DFT results

| crystal | symmetry | system | method | remark | result |
|---|---|---|---|---|---|
| CoNiSi4 | I41/amd | - | PW91 | doubtful: it includes the strain energy of another functional's geometry | formation energy -0.41 eV/atom |
| TiVO4 | Pnc2 | -1% strain applied along the [001] axis | DFT (r2SCAN) | - | lattice constant a 4.856 Å; lattice constant b 4.523 Å; lattice constant c 5.422 Å; density 4.540 g/cm³; mean distance to the nearest neighbour 1.874 Å; shortest distance from V to its first shell of neighbours 1.877 Å |
| Tb4NiZn | F-43m | - | DFT (PBE) | - | lattice constant a 13.34 Å |
| TiC | Fm-3m | lattice fixed to that of HfC | DFT (PBE) | - | density of states within about 0.2 eV of the Fermi level 0.176 states/eV per atom; mean Fermi velocity 5.363 10⁵ m/s; Drude plasma energy (mean over directions) 3.273 eV; resistivity times mean free path, ρλ (mean over directions) 25.85 10⁻¹⁶ Ω m² |
| Hf3NbC4 | Pm-3m | - | DFT (PBEsol) | - | volume 11.9 Å³/atom |
| BeZn2SSe2 | P3m1 | - | DFT (PBEsol) | - | mean electron effective mass 0.16 m_e |
| SrCuSb | P63/mmc | - | vdW-DF2 | - | calculated smallest direct gap 0.285 eV |
| GeSb2SeTe3 | - | sheet, +2.4% in-plane uniaxial strain perpendicular to the shortest lattice vector | DFT (LDA) | - | calculated smallest direct gap 0.574 eV |
| HfSnS2Te2 | P3m1 | biaxial ε∥ = -1%, (0001) plane | PBE+D3(BJ) | - | density of states within about 0.2 eV of the Fermi level 0.306 states/eV per atom; energy relative to the unstrained cell 1.624 meV/atom; mean in-plane stress, positive in tension -1.010 GPa |
| BiSbTe3 | - | sheet, under an in-plane biaxial strain of +2.4% | PBEsol+D3 | - | ionization energy 5.23 eV |
| Si3GeSn2 | Imm2 | -1.5% strain applied along the [010] axis | DFT (PBEsol) | - | longest distance from Si to its first shell of neighbours 2.558 Å; mean transverse strain 0.369 % |
| TaMoTe4 | P-6m2 | biaxial ε∥ = -2.4%, (0001) plane | rev-vdW-DF2 | - | strain normal to the (0001) plane 1.438 % |